Computed values

compound & case & theory & remark & net reaction energy per atom removed [eV] \\
\hline
α-AlF3(01-12) at its fivefold site & reaction Al* + 3 F* + 2 NH3(g) → Al vacancy + AlF(NH2)2(g) + 2 HF(g) at a top Al atom (originally bonded to 5 F), 1.92 nm² cell & HSE06-D3(BJ)//r2SCAN+rVV10 & r2SCAN+rVV10 missed its lab check on which materials etch & 6.99 \\
HfF4(100) & reaction Hf* + 4 F* + 2 HCOOH(g) → Hf vacancy + HfF2(HCOO)2(g) + 2 HF(g) at a top Hf atom (originally bonded to 6 F), 1.52 nm² cell & ωB97M-V//r2SCAN+rVV10 & r2SCAN+rVV10 missed its lab check on which materials etch & 3.90 \\
amorphous Al2O3 with 7.2 F per nm² & reaction Al* + 3 F* + 2 C2H6(g) → Al vacancy + AlF(C2H5)2(g) + 2 HF(g) at a top Al atom (originally bonded to 2 O and 2 F), 1.11 nm² cell & r2SCAN+rVV10 & this method missed its lab check on which materials etch; one patch of a glass that a learned potential made; the surface is metastable, as it has a lower form & 7.33 \\
chlorine-terminated m-HfO₂(-111) with a Cl surface density of 9.2 nm⁻² & reaction Hf* + 4 Cl* + 2 NH3(g) → Hf vacancy + HfCl4(NH3)2(g) at a top Hf atom (originally bonded to 4 O and 3 Cl), periodic surface cell, 1.31 nm² in area & ωB97M-V//r2SCAN+rVV10 & not checked against measurements; includes the strain of a crowded layer; may include a rearrangement of the surface & -0.33 \\